β-gallium(III) oxide [C2/m], Ga-site Be paired with Ga-site Mg, charge -1, spin 1/2, on the Ga site with 4 O at a mean 1.84 Å and the Ga site with 6 O at a mean 2.00 Å, about C1 symmetry, nucleus: O with 1 Be at 1.73 Å, 1 Ga at 1.91 Å and 1 Mg at 2.17 Å, with the most spin / HSE06 / spin-up minus spin-down p occupation in the atom's PAW sphere 0.676 electrons
formation of [RuI(H<sub>2</sub>O)<sub>5</sub>]⁺ from [Ru(H<sub>2</sub>O)<sub>6</sub>]²⁺ and I⁻ in water with loss of H<sub>2</sub>O / r²SCAN-D4/SMD//B3LYP-D4 with 12 explicit outer waters (remark: the same calculation in ωB97M-V/SMD missed its lab check; the method's mean absolute error on like measurements is 2.9 log units; a structure keeps a stray imaginary mode) / base-10 logarithm of the binding constant K at 25 °C 1.5
a shorted capacitor of polar (Pca21) Hf0.5Zr0.5O2 (111) between Pt(111) electrodes, 6 cation planes thick, ordered alloy, fcc Pt strained to fit the film, abrupt single-domain model, polarization counted from cubic fluorite, with 1/2 N added for each outermost cation at its top interface, polarized away from the top interface / PBEsol with a finer k-mesh on r²SCAN+rVV10 geometries (remark: the same calculation in HSE06 missed its lab check; an electrode reconstructed) / electron SBH at the interface on the tail side of the polarization vector 2.53 eV / electron barrier height for polarization directed toward the interface 2.12 eV / Schottky barrier for holes Φ<sub>Bp</sub> (P away from the contact) 1.46 eV / p-type SBH (polarization into the interface) 1.86 eV
*CH<sub>3</sub>OH → *CH<sub>3</sub>O + *H on C<sub>2</sub>H<sub>5</sub>*-precovered Ru(0001), 5.9 C<sub>2</sub>H<sub>5</sub>* nm⁻², A = 1.02 nm² / RPBE//rev-vdW-DF2 (remark: the reactant is unbound in this method, so this means little) / transition-state energy relative to the adsorbed reactant 1.43 eV
reaction Al(iPr-amd)(CH3)2* → Al(iPr-amd)(CH3)* + CH3* on Co(0001), iPr-amd: N,N'-diisopropylacetamidinate / r²SCAN+rVV10//rev-vdW-DF2 (remark: the same calculation in rev-vdW-DF2 missed its lab check; its magnetic state may differ from rev-vdW-DF2's; no saddle, as the path falls straight to the products) / top of the proposed energy profile, referenced to the adsorbed reactant 0.03 eV / energy of the highest point on the proposed path relative to the gas-phase reactant -1.28 eV
bixbyite indium(III) oxide [Ia-3], O-site C, charge +3, spin 1/2, about C1 symmetry, nucleus: In with 5 O at 2.11 to 2.18 Å, 3.32 Å from the atom with the most spin / HSE06 (remark: this charge is never the stable one; the isotropic part lacks core polarization) / smallest-magnitude principal component of the indium-115 hyperfine interaction 887 MHz / A(¹¹⁵In) principal value (second largest in magnitude) 891 MHz / largest-magnitude principal component of the indium-115 hyperfine interaction 996 MHz
bare Mo(110) surface, band of the antisymmetric C-H stretch of CH3 bonded to Mo and Si (2 modes per cell) at the reacting site after the step SiHMe3 → SiMe3* + H*, simulation cell of 1.1 nm² / PBEsol (remark: such values missed their lab check in r2SCAN+rVV10; the product may have lower forms) / ω<sub>harm</sub> (intensity-weighted mean) 3041 cm⁻¹
monoclinic HfO2 [P21/c], S on O's site next to interstitial Li, charge +1, on the O site with 3 Hf at 2.04 to 2.14 Å / r2SCAN (remark: such values missed their lab check) / initial-state O 1s BE shift vs. pristine bulk (one atom, 2.2 Å from defect center) 0.35 eV / initial-state O 1s BE shift vs. pristine bulk (one atom, 2.3 Å from defect center) 0.43 eV / initial-state O 1s BE shift vs. pristine bulk (one atom, 2.4 Å from defect center) 0.08 eV / initial-state O 1s BE shift vs. pristine bulk (one atom, 2.7 Å from defect center) 0.46 eV / initial-state O 1s BE shift vs. pristine bulk (one atom, 3.0 Å from defect center) 0.32 eV / oxygen 1s initial-state core-level shift (CLS) in binding energy with respect to the pristine crystal, for the one atom with the lower value among 2 inequivalent types 3.1 Å from the center of the defect 0.20 eV
amorphous In-Zn oxide (In:Zn = 1:2), Zn atom (bonded to 4 O; 2.75 Å from the defect) at an O vacancy holding two H (charge +2; as one H on metal and a hydroxyl; the missing O was bonded to 1 In and 3 Zn; nearest metals Zn at 1.7 Å, In at 1.9 Å, Zn at 2.2 Å, Zn at 2.7 Å and In at 3.3 Å) / HSE06 on r²SCAN geometries (remark: such values missed their lab check; a learned potential made the glass) / ⁶⁷Zn C_Q 25.4 MHz
extra Co atom in organosilicate glass (SiCOH) with CH<sub>2</sub> as a quarter of its bridges, q = +1, mean over supercells / r2SCAN (remark: the glass is a bond-switching model) / Bader net charge q<sub>B</sub> of Co at the top of the migration barrier 0.81 e / total magnetic moment at the transition state of migration 2 μ_B / d<sub>min</sub>(Co–X), X = any atom, migration saddle point 2.05 Å / strain energy of the glass at the transition state of migration 0.53 eV
amorphous Hf2Si2O5N2, reaction Hf-O + H2 → Hf-H + H-O of one molecule with one Hf-O bond, at one 2.11 Å bond picked as typical, with the attacked Hf bonded to 4 O and 2 N, and the leaving O to 1 Si and 2 Hf at angles of 97° and 100° to the bond, with the molecule beside it, before it reacts / r²SCAN+rVV10 (remark: a learned potential made the glass; other bonds change too) / QTAIM charge of the attacked Hf center 2.53 e / leaving O Bader charge -1.47 e / atoms-in-molecules (AIM) net charge of the molecule's attacking hydrogen -0.04 e / Bader charge on the transferred H atom 0.06 e
reconstructed bare β-Si<sub>3</sub>N<sub>4</sub>(0001), one impact of a neutral 25 eV Br atom, perpendicular incidence, aimed at a spot 0.1 Å from the uppermost Si, trajectory missing an Si 0.6 Å below the top by 0.10 Å and an N at the top by 1.66 Å, substrate temperature 0 K, depths below the highest host atom, negative above it / r²SCAN molecular dynamics (remark: one trajectory, not a mean) / ΔE<sub>pot</sub> at 68.2 fs 17.02 eV / ΔE<sub>pot</sub> at 106.8 fs 15.60 eV / ΔE<sub>pot</sub> at 136.5 fs 11.30 eV / ΔE<sub>pot</sub> at 164.2 fs 7.93 eV / ΔE<sub>pot</sub> at 228.3 fs 7.33 eV / ΔE<sub>pot</sub> at 269.9 fs 6.23 eV
pristine Cu(100), C atom (bonded to 3 H and N; one of 6 alike) of intact adsorbed HfCp(NMe2)3, areal coverage of 0.99 per square nanometer / r²SCAN+rVV10 / shortest C–H bond 1.09 Å / max. C-H bond distance 1.10 Å / C–N bond length 1.46 Å / vertical position with respect to the top non-H surface atom prior to adsorption 2.7 Å
TaN (tantalum mononitride) [P-6m2], WC-type, uniaxial tension along [2-1-13], other stress components relaxed / r2SCAN (remark: past the first instability in r2SCAN) / transverse strain ε_[01-10] under an applied tensile strain of 15% -2.4 % / transverse strain ε_[01-10] under an applied tensile strain of 17.5% -2.8 % / transverse strain ε_[01-10] under an applied tensile strain of 20% -3.2 % / transverse strain ε_[01-10] under an applied tensile strain of 22.5% -3.7 %
cubic boron phosphide, B-site Y, relaxed off-site Y configuration, +2 charge state / r2SCAN (remark: rough, as its electronic state depends on the k-points; rough, as an atom is too loosely held to be harmonic; sensitive to a small gap between the defect's levels; its structure depends on the supercell's size) / Y self-force constant along the softest principal axis 6.2 eV/Å² / on-site IFC of Y (intermediate axis) 15.4 eV/Å² / largest eigenvalue of the on-site force-constant matrix of Y 27.9 eV/Å²
amorphous oxide of Ga and Zn in the atomic ratio 1:5, Zn atom (bonded to 4 O; 3.87 Å from the defect) at an O vacancy holding one H (charge +1; as H on metal; the missing O was bonded to 4 Zn; nearest metals Zn at 1.9 Å, Zn at 2.0 Å, Zn at 2.0 Å, Zn at 2.4 Å and Zn at 3.1 Å) / HSE06 on r²SCAN geometries (remark: such values missed their lab check; a learned potential made the glass) / ⁶⁷Zn C_Q -14.4 MHz
RhAl [Pm-3m], in shear on (110) along [001], other stresses relaxed / RPBE (remark: past the first instability in r2SCAN) / τ<sub>true</sub> at shear strain γ = 21% 14.0 GPa / τ<sub>true</sub> at shear strain γ = 24.5% 14.5 GPa / τ<sub>true</sub> at shear strain γ = 28% 14.5 GPa / τ<sub>true</sub> at shear strain γ = 31.5% 14.2 GPa
Zn at the coincidence interface of Cu(111) with β-Si3N4(0001), one solute atom per 0.50 nm², matched at 9:1 surface cells, rotated by 0°, Si3N4 strained by -0.3% and -0.3% / r2SCAN (remark: not checked against measurements; an idealized interface, with no sites tried inside the Si3N4; the fracture surfaces are metastable; the conductor would break within itself first; holds only for this coverage, as the guest rebuilds the face; includes a transfer of charge that parted faces wouldn't have) / surface segregation energy, substitutional solute in bulk Cu to the Si<sub>3</sub>N<sub>4</sub> fracture surface, negative if bound -0.85 eV
gaseous Zr(C15H39N4Si3)(Me) (C15H39N4Si3 has SMILES C[Si](C)(C)[N-]CCN(CC[N-][Si](C)(C)C)CC[N-][Si](C)(C)C), from the crystal with space group Pbca, 8 formula units per primitive cell / rev-vdW-DF2 / total dipole moment μ<sub>tot</sub> 3.31 D / mean bond length ⟨d(Zr–N)⟩ 2.226 Å / mean bond length ⟨d(Zr–C)⟩ 2.293 Å
interstitial H near the interface of Si3N4 on Si(001), 1.5 Å into the amorphous Si3N4 from interface 2, bonded to 1 N at charge +1, bonded to 1 Si at charge -1 / HSE06 (remark: one site in one model; one charge is only metastable; its depth differs with its charge; this method missed its lab check) / ε(+1/-1) − E<sub>VBM</sub>, Si 1.34 eV / E<sub>C</sub> − E<sub>t</sub> (+1/-1, Si) -0.21 eV / +1/-1 trap level above the valence band edge of amorphous Si<sub>3</sub>N<sub>4</sub> 2.80 eV / CTL (+1/-1) depth below the a-Si<sub>3</sub>N<sub>4</sub> CBM 1.64 eV
ordered Mg<sub>0.25</sub>Zn<sub>0.75</sub>Se [P-43m], Mg-site Cu, alloy with ordered site occupancies / r2SCAN / shortest Cu–Se separation, defect charge +1 2.39 Å / displacement of Cu from the lattice site in charge state +1 0.09 Å / shortest Cu–Se separation, defect charge 0 2.42 Å / displacement of Cu from the lattice site in charge state 0 0.01 Å / shortest Cu–Se separation, defect charge -1 2.42 Å / displacement of Cu from the lattice site in charge state -1 0.01 Å
hydroxylated α-Al2O3(0001), with 15.3 bridging OH per nm², reaction O-H* + O-AlH2(NEtMe2)* → (O)2AlH(NEtMe2)* + H2 (later ligand exchange; following O-H* + AlH3(NEtMe2) → O-AlH2(NEtMe2)* + H2; the grafted Al is bonded to one O and one OH of the surface), 1.37 nm² cell / HSE06-D3(BJ)//r²SCAN+rVV10 (remark: not checked against measurements; the product probably has a lower form) / E(separated products) − E(initial state) -0.22 eV / E<sub>adsorbed</sub> products − E<sub>reactants</sub>, before desorption -0.33 eV / energy cost of releasing the product molecule from the surface into the gas phase 0.11 eV
the aqueous cleavage of the Si-Si bond of Si(OH)3-Si(SiH3)(GeH3)2 (a cluster model of SiGe) by F⁻, 3 further explicit waters, etchant at 1 mol/L, associative path / ωB97M-V/SMD//B3LYP-D4 (remark: this method missed its lab check; the change with temperature is unreliable) / Gibbs free energy of activation ΔG‡ at 80 °C for the greatest climb from the reactants or any previously reached minimum 49.0 kJ/mol / log10 of the Eyring rate constant per bond (s⁻¹) at 80 °C and 1 M etchant 5.6
a Ga vacancy with added 3 H near the interface of amorphous Al2O3 on amorphous InGaZnO4, 2.2 Å into the amorphous InGaZnO4 from interface 1 / HSE06 (remark: one site in one model; includes a wider rearrangement of the stack; an unsure charge correction; not checked against measurements) / −ΔE for the capture of 3 free H atoms, E<sub>F</sub> at the VBM of a-InGaZnO<sub>4</sub> 13.94 eV
a-Si:H (10% H, H<sub>12</sub>Si<sub>108</sub> cell), reaction Si-H + NH3 → Si-NH2 + H2 of one molecule with one Si-H bond, cleaving one typical 1.5 Å bond, attacked Si center with r_Si–H = 1.50 Å and r_Si–Si = 2.30/2.32/2.32 Å, leaving H coordinated by 1 Si / rev-vdW-DF2 on r²SCAN+rVV10 geometries (remark: barely checked against measurements; a learned potential made the glass; other bonds change too; probably about 0.2 eV too low, to judge by coupled cluster on molecules; the highest of 2 saddles; includes the molecule's move from another atom, where it may react more easily) / barrier to reaction from the molecule's energetically most favourable state beside the bond 1.41 eV
TaC (tantalum monocarbide) [Fm-3m], isolated [100] wire in vacuum, 0.76 nm in diameter,, modeled as a periodic Ta<sub>9</sub>C<sub>9</sub> cell of 18 atoms / r2SCAN / Fermi-level DOS per atom 0.223 states/(eV atom)
TaCl5 adsorbed on bare Pt(111), coverage 0.94 per nm², intact / vdW-DF2 / closest bonding distance of adsorbate Ta to surface Pt 2.63 Å
zinc-blende ZnS [F-43m], Ge on S's site / HSE06 / ZPL for capture of a valence-band hole (initial charge state -1) 2.02 eV / lattice reorganization energy λ (h⁺ capture, initial q = -1) 0.48 eV / mean phonon energy ħω for hole capture at q = -1 25 meV / S (Huang–Rhys, lower bound) for h⁺ capture at q = -1 19.3 / classical hole capture barrier (q = -1) 1.24 eV / PL band maximum ħω_max for radiative capture of a VBM hole in charge state -1 1.54 eV
atomic F adsorbed on Al/Cu-terminated η2-CuAl(001) (axes b < c < a) / RPBE//rev-vdW-DF2 (remark: the same calculation in rev-vdW-DF2 missed its lab check) / E<sub>ad</sub> (negative = bound) -5.40 eV / energy of formation from HF(g) and H<sub>2</sub>(g) -1.72 eV
reactant adduct of the vapor-phase abstraction step Ta(CH<sub>3</sub>O)<sub>5</sub> + F → Ta(CH<sub>3</sub>O)<sub>4</sub>(HCHO) + HF, spin-1/2 state / PBE0-D3(BJ)//ωB97X-D3(BJ) (remark: not checked against measurements) / enthalpy at 298 K with respect to the infinitely separated reactants -238.3 kJ/mol
C on O's site near the interface of amorphous SiO2 on β-Ga2O3(-201), 3.2 Å into β-Ga<sub>2</sub>O<sub>3</sub> from interface 1 / HISS (remark: one site in one model; shallow levels aren't counted; includes a wider rearrangement of the stack; its depth differs with its charge) / preferred charge state for Fermi level at VBM (β-Ga<sub>2</sub>O<sub>3</sub>) 6 e / equilibrium charge state for E<sub>F</sub> at E<sub>C</sub> of β-Ga<sub>2</sub>O<sub>3</sub> -2 e
Ge(100)-(2×1) surface made up of H–Ge–Ge–SH dimers with all SH groups on one side of the row, band of the umbrella of CH3 bonded to N (6 modes per cell) at the reacting site after the step S-H* + Hf(NMe2)4 → S-Hf(NMe2)3* + HNMe2, simulation cell of 1.3 nm² / PBEsol (remark: not checked against measurements; the product may have lower forms) / out-of-plane IR intensity per cell 5.6 km/mol